Simulation summary

Crystal & System & Functional & Remark & Log10 of the rate constant of the reaction from the adsorbed state in s⁻¹ (250 °C) \\
\hline
amorphous HfO2 with 6.7 OH per nm² & reaction HfCl4 → HfCl3* + Cl* at a full inhibitor layer of dichlorodimethylsilane (bound by SiMe2Cl2 + H* → SiC2H6Cl* + HCl; 3.3 per nm²), less one molecule per cell,, 1.19 nm² cell, gas at 10 Pa & transition-state theory on ωB97M-V//r2SCAN+rVV10 & not checked against measurements; an unconfirmed saddle; one patch of a glass that a learned potential made; with estimated vibrations & 1.4 \\